Crystal, Case, Method, Smallest-magnitude principal component of the carbon-13 HFC tensor [MHz], A(¹³C) principal value (second largest in magnitude) [MHz], Principal ¹³C hyperfine coupling constant of largest magnitude [MHz], Core-polarization contribution to the ¹³C isotropic hyperfine coupling constant [MHz]
4H-SiC, "Cd substituting for Si, 4H polytype, charge 0, spin 1, on the hexagonal site of Si, about Cs symmetry, nucleus: C with 4 Si at 1.88 to 1.89 Å, 2.89 Å from the atom with the most spin", HSE06 hybrid DFT, 4.19, 4.25, 12.2, -2.77
diamond (C), "substitutional vanadium atom, charge -1, spin 1, about Td symmetry, nucleus: C with 4 C at 1.52 to 1.54 Å, 5.06 Å from the atom with the most spin, mean of 12 alike", HSE06 hybrid DFT, 0.44, 0.56, 0.84, 0.03